Computed values

r2SCAN+rVV10 with PBEsol's Born charges and ε∞ predicts that Zr-substituted perovskite CaTiO3 (2 Zr on Ti sites per 8 formula units) (one SQS supercell relaxed to zero stress, P21 symmetry, a_pc ≤ b_pc ≤ c_pc, monodomain, fixed-strain response at T = 0 K) (remark: this method missed its lab check; functionals give different space groups; r2SCAN+rVV10 overestimates undoped CaTiO3's permittivity) has a dielectric constant along a between fields of ±1 MV/cm of 129, a polarization change ΔP along a under an applied field of 1 MV/cm of 11.36 μC cm⁻² and a W_st (1 MV/cm, E ∥ a) of 3.66 J/cm³.

DFT-PBEsol gives a superlattice built from repeated rutile TiO2/SnO2 (101) bilayers (alternating 2 and 1 cation planes, relaxed to zero stress, space group P21/c, ideal rutile axes, single-domain response at constant strain and 0 K) (remark: the same calculation in r2SCAN+rVV10 missed its lab check; the rutile cell can't hold a distortion that may lower it; undoped rutile TiO2 comes out much too soft) an out-of-plane dielectric constant between fields of ±1 MV/cm of 31.8, a ΔP_⊥ at an out-of-plane field of 1 MV/cm of 2.73 μC cm⁻² and a stored energy density ∫E dP from 0 to 1 MV/cm normal to the layers of 1.36 J/cm³.

DFT-PBEsol gives a (111) superlattice of rock-salt MgO and BeO (3 and 1 cation planes in turn, stress-free, space group C2/m, pseudocubic axes a ≤ b ≤ c, single domain at 0 K and fixed strain) (remark: not checked against measurements; the rock-salt cell is probably only metastable; r2SCAN+rVV10 misses the rise in permittivity seen in real (Be,Mg)O films) an out-of-plane dielectric constant between fields of ±1 MV/cm of 11.4, a ΔP_⊥ at an out-of-plane field of 1 MV/cm of 0.92 μC cm⁻² and a stored energy density ∫E dP from 0 to 1 MV/cm normal to the layers of 0.46 J/cm³.

r2SCAN+rVV10 with PBEsol's Born charges and ε∞ predicts that Zr-substituted perovskite SrTiO3 (1 Zr on Ti sites per 4 formula units) ((001) film, -1% biaxial strain, space group P1, pseudocubic axes with a ≤ b, single domain, T = 0 K, constant strain) (remark: this method missed its lab check; for one orientation of the dopants; the cell is polar, so this may be a frozen ferroelectric's response; omits the quantum motion that keeps real SrTiO3 non-polar) has an out-of-plane differential permittivity averaged over fields from −1 to +1 MV/cm of 42.9, an out-of-plane polarization change ΔP_⊥ under a field of 1 MV/cm applied in the stiffer sense of 3.50 μC cm⁻² and a dielectric energy storage density under 1 MV/cm perpendicular to the film for the stiffer field sign of 1.73 J/cm³.

DFT-PBEsol gives rutile-phase TiO2 containing 2 Ga in place of Ti and 1 vacant O site per 8 formula units (single-domain (110) thin film coherent with MoO2, at 0 K and constant strain, energetically preferred among sampled configurations, P1 structure, axes a ≤ b of the rutile parent cell) (remark: the same calculation in r2SCAN+rVV10 missed its lab check; for one orientation of the dopants; the cell is polar, so this may be a frozen ferroelectric's response; undoped rutile TiO2 comes out much too soft) an out-of-plane differential permittivity averaged over fields from −1 to +1 MV/cm of 36.7, an out-of-plane polarization change ΔP_⊥ under a field of 1 MV/cm applied in the stiffer sense of 3.15 μC cm⁻² and a dielectric energy storage density under 1 MV/cm perpendicular to the film for the stiffer field sign of 1.58 J/cm³.

DFT (LDA) predicts that Ca-substituted perovskite BaZrO3 (2 Ca on Ba sites per 8 formula units) (one quasi-random cell, stress-free, space group Pmm2, pseudocubic axes a ≤ b ≤ c, single domain at 0 K and fixed strain) (remark: not checked against measurements; the perovskite cell's tilts and polarity may come from its cation order; the cell is polar, so this may be a frozen ferroelectric's response) has a dielectric constant along a between fields of ±1 MV/cm of 51.1, a polarization change ΔP along a under an applied field of 1 MV/cm of 4.43 μC cm⁻² and a W_st (1 MV/cm, E ∥ a) of 2.22 J/cm³.

DFT (LDA) gives anatase-phase TiO2 in which 2 Al and 2 Sb replace Ti atoms in a cell of 8 formula units (minimum-energy configuration among those examined, no residual stress, sp. gr. C2/m, anatase parent-cell axes (a ≤ b), monodomain at constant strain and 0 K) (remark: the same calculation in r2SCAN+rVV10 missed its lab check) a dielectric constant along b between fields of ±1 MV/cm of 27.8, a field-induced polarization along b at 1 MV/cm of 2.38 μC cm⁻² and an energy-storage density W at E = 1 MV/cm (E ∥ b) of 1.18 J/cm³.

r2SCAN+rVV10 with PBEsol's Born charges and ε∞ gives rutile TiO2 with 1 Al for Ti and 1 Ta for Ti in 8 formula units (lowest arrangement found, (001) film at -2% biaxial strain, space group Cm, the ideal rutile cell's axes a ≤ b, single domain at 0 K and fixed strain) (remark: this method missed its lab check; the cell is polar, so this may be a frozen ferroelectric's response; undoped rutile TiO2 comes out much too soft) an out-of-plane differential permittivity averaged over fields from −1 to +1 MV/cm of 85.6, an out-of-plane polarization change ΔP_⊥ under a field of 1 MV/cm applied in the stiffer sense of 7.48 μC cm⁻² and a dielectric energy storage density under 1 MV/cm perpendicular to the film for the stiffer field sign of 3.72 J/cm³.

r2SCAN+rVV10 with PBEsol's Born charges and ε∞ predicts that the rutile polymorph of TiO2 ((100) film strained 50% of the way to the lattice of MoO2, space group Pnnm, the ideal rutile cell's axes, single domain at 0 K and fixed strain) (remark: this method missed its lab check; undoped rutile TiO2 comes out much too soft) has an out-of-plane differential permittivity averaged over fields from −1 to +1 MV/cm of 153, a through-thickness polarization induced by a 1 MV/cm field of 13.46 μC cm⁻² and an energy stored per unit volume at a through-thickness field of 1 MV/cm of 6.40 J/cm³.

DFT-PBEsol gives a perovskite (CaTiO3)_8 cell with Y occupying 2 of the Ca positions and 1 more left vacant (lowest-energy configuration found, zero stress, space group Pm, pseudocubic axes a ≤ b ≤ c, single-domain response at 0 K and constant strain) (remark: the same calculation in r2SCAN+rVV10 missed its lab check; the perovskite cell's tilts and polarity may come from its cation order; the cell is polar, so this may be a frozen ferroelectric's response; r2SCAN+rVV10 overestimates undoped CaTiO3's permittivity) a dielectric constant along a between fields of ±1 MV/cm of 124, a polarization change ΔP along a under an applied field of 1 MV/cm of 10.90 μC cm⁻² and a W_st (1 MV/cm, E ∥ a) of 4.58 J/cm³.

r2SCAN+rVV10 with PBEsol's Born charges and ε∞ predicts that Ruddlesden-Popper Sr2TiO4 ((001) film at -3% biaxial strain, space group Cmce, the ideal Ruddlesden-Popper cell's axes a ≤ b, single domain at 0 K and fixed strain) (remark: this method missed its lab check) has an out-of-plane differential permittivity averaged over fields from −1 to +1 MV/cm of 23.4, a through-thickness polarization induced by a 1 MV/cm field of 1.98 μC cm⁻² and an energy stored per unit volume at a through-thickness field of 1 MV/cm of 0.99 J/cm³.

DFT-PBEsol gives a superlattice built from repeated rutile TiO2/HfO2 (100) bilayers (1 and 1 cation planes in turn, stress-free, space group Cmm2, the ideal rutile cell's axes, single domain at 0 K and fixed strain) (remark: the same calculation in r2SCAN+rVV10 missed its lab check; the cell is polar, so this may be a frozen ferroelectric's response; its symmetry isn't settled; undoped rutile TiO2 comes out much too soft) an out-of-plane dielectric constant between fields of ±1 MV/cm of 37.8, a ΔP_⊥ at an out-of-plane field of 1 MV/cm of 3.26 μC cm⁻² and a stored energy density ∫E dP from 0 to 1 MV/cm normal to the layers of 1.64 J/cm³.